Simulation summary

diffusion of the Ti self-interstitial along the coincidence interface of C54 TiSi2(001) with N-terminated wurtzite AlN(000-1), 4:9 surface cell match, 0.1° rotation, AlN strained by 2.5% and 1.9%, a < b < c setting; PBEsol (remark: the same calculation in r2SCAN missed its lab check; an idealized interface; the defect's lowest form includes an antisite, and might come apart; a path might leave an antisite behind); migration barrier in the easiest direction minus the bulk's 0.15 eV; migration barrier in the easiest direction minus the bulk's, plus the segregation energy -2.92 eV
clean rutile SnO$_2$ (110) surface, ordered monolayer of the alcohol C18H38O (R-OH → RO* + H*, R = octadecyl, H* on a surface anion); r²SCAN+rVV10 on rev-vdW-DF2 geometries (remark: not checked against measurements; sensitive to the slab's thickness; a small difference, which magnifies errors; at one density or more, protons moved, so the layer isn't quite the equation's product); reaction energy per added molecule (on going from 3.11 to 4.66 per nm², negative if favourable) -2.4 eV
Si$_3$N$_4$ on polar-face GaN, Ga atom (bonded to 4 N at 1.84 to 2.03 Å; 1.8 Å from the defect's centre; 1.3 Å into the GaN from the interface at the N face (000-1) of GaN) at an N dangling bond (backed by three Ga) (charge -1; 0.8 Å into the GaN from the interface at the N face (000-1) of GaN) in a stack; PBEsol ΔSCF on HSE06 geometries (remark: atoms' shifts narrowly missed their lab check; one small model of the interface); core-level Ga 2p binding-energy shift (relative to the mean line inside the GaN without the defect) -0.39 eV; initial-state part of the Ga 2p shift (relative to the mean line inside the GaN without the defect) -0.45 eV; final-state (screening) part of the Ga 2p shift (relative to the mean line inside the GaN without the defect) 0.06 eV
clean wurtzite ZnO(10-10) surface, reaction AlMe2(OiPr) → AlMe(OiPr)* + Me* (dissociative adsorption), 1.34 nm² simulation cell; transition-state theory on r²SCAN+rVV10 (remark: this method missed its lab check on barriers); log10 of the rate constant of crossing the barrier in s⁻¹ (from the adsorbed state, 100 °C) 9.1; log10 of the rate constant of crossing the barrier in s⁻¹ (from the adsorbed state, 200 °C) 9.7; log10 of the rate constant of crossing the barrier in s⁻¹ (from the adsorbed state, 300 °C) 10.2; log10 of the rate constant of crossing the barrier in s⁻¹ (from the adsorbed state, 400 °C) 10.5